HSE06 predicts that Ba3WN4 (space group Pbca, no. 61) has a calculated Eg of 2.9 eV.